First-principles data

- CaNbB<sub>4</sub> [P6/mmm, hexagonal]: r2SCAN meta-GGA formation enthalpy -0.59 eV atom⁻¹
- V2GaC [R-3m]: DFT (PBEsol) formation enthalpy -0.53 eV atom⁻¹
- Ga<sub>2</sub>GeSe [I-42d, tetragonal]: r2SCAN+D3(BJ) formation enthalpy -0.34 eV atom⁻¹
- ZrSnSSe<sub>3</sub> [Cm, monoclinic]: HSE06+D3(BJ) formation enthalpy -1.07 eV atom⁻¹
- Rb<sub>3</sub>RhH<sub>6</sub> [Fm-3m, cubic]: DFT (PBEsol) formation enthalpy -0.35 eV atom⁻¹
- Zn4SSeTe2 [R3m]: MACE-MPA-0 (machine-learned potential) formation enthalpy -0.58 eV atom⁻¹
- LiMn<sub>2</sub>GaO<sub>4</sub> [I-42m, tetragonal]: r2SCAN meta-GGA (remark: not the ground state) formation enthalpy -2.00 eV atom⁻¹
- MgTiPtZn [F-43m, cubic]: DFT (PBEsol) formation enthalpy -0.58 eV atom⁻¹
- Zr<sub>2</sub>TiSe<sub>4</sub>S<sub>2</sub> [C2/m, monoclinic]: r2SCAN+D3(BJ) formation enthalpy -1.57 eV atom⁻¹
- InGa<sub>2</sub>As<sub>3</sub> [Cmc2<sub>1</sub>, orthorhombic]: DFT (PBEsol) formation enthalpy -0.25 eV atom⁻¹
- ordered Ge<sub>0.4</sub>Si<sub>0.6</sub> [Cm, monoclinic]: vdW-DF-cx (remark: doubtful: it includes the strain energy of another functional's geometry) formation enthalpy 0.02 eV atom⁻¹
- MgHf2C [R-3m]: r2SCAN meta-GGA formation enthalpy -0.58 eV atom⁻¹
- Hf<sub>2</sub>ZrPt<sub>3</sub>Zn<sub>3</sub> [Amm2, orthorhombic]: rSCAN (remark: doubtful: it includes the strain energy of another functional's geometry) formation enthalpy -0.89 eV atom⁻¹
- Li<sub>3</sub>Tl<sub>2</sub>Br<sub>5</sub> [C2/m, monoclinic]: PET-MAD-S 1.6 (machine-learned potential) formation enthalpy -1.53 eV atom⁻¹
- Zr6CuSn [Pm-3]: DFT-LDA formation enthalpy -0.23 eV atom⁻¹
- RbHgScF<sub>6</sub> [P312, trigonal]: SCAN (remark: doubtful: it includes the strain energy of another functional's geometry) formation enthalpy -3.06 eV atom⁻¹